Computed values

trigonal Sn2Co2ZrLa (P-3m1, #164); r²SCAN (remark: without LO-TO splitting); maximum zone-center phonon frequency (no LO-TO splitting): 216 cm⁻¹
rhombohedral cadmium metastannate (CdSnO3) (R3c, #161); r²SCAN (remark: without LO-TO splitting); maximum zone-center phonon frequency (no LO-TO splitting): 712 cm⁻¹
GaAlO2 (R-3m), +2.4% uniaxial strain along [1-100], other dimensions held; PET-MAD-S 1.6 (machine-learned potential) (remark: without LO-TO splitting); maximum zone-center phonon frequency (no LO-TO splitting): 759 cm⁻¹
tetragonal InNb5 (P4/mmm, #123); PET-OMat-S (machine-learned potential) (remark: without LO-TO splitting); maximum zone-center phonon frequency (no LO-TO splitting): 212 cm⁻¹
NaBeAs (P-6m2), on the lattice of NaBeP; HSE06 (remark: without LO-TO splitting); maximum zone-center phonon frequency (no LO-TO splitting): 695 cm⁻¹
trigonal ZrMgTeO6 (P312, #149), +1% biaxial strain in the (11-20) plane; PET-MAD-S 1.6+D3(BJ) (machine-learned potential) (remark: without LO-TO splitting); maximum zone-center phonon frequency (no LO-TO splitting): 676 cm⁻¹
rhombohedral ZnPdF6 (R-3, #148); r²SCAN (remark: without LO-TO splitting); maximum zone-center phonon frequency (no LO-TO splitting): 582 cm⁻¹
rhombohedral IrEuGe2 (R-3m, #166); MACE-MPA-0 (machine-learned potential) (remark: without LO-TO splitting); maximum zone-center phonon frequency (no LO-TO splitting): 185 cm⁻¹
trigonal Sn2Zr4CN (P-3m1, #164); GGA-PBEsol (remark: without LO-TO splitting); maximum zone-center phonon frequency (no LO-TO splitting): 580 cm⁻¹
tetragonal TaHfScO6 (P42nm, #102), +4.5% uniaxial strain along [100], other dimensions held; GGA-PBEsol (remark: without LO-TO splitting); maximum zone-center phonon frequency (no LO-TO splitting): 773 cm⁻¹
triclinic ZnAgKSeS (P-1, #2); r²SCAN (remark: without LO-TO splitting); maximum zone-center phonon frequency (no LO-TO splitting): 320 cm⁻¹
monoclinic OsRb2O2F4 (C2/m, #12), +0.75% shear strain between [010] and [100]; r²SCAN (remark: without LO-TO splitting); maximum zone-center phonon frequency (no LO-TO splitting): 955 cm⁻¹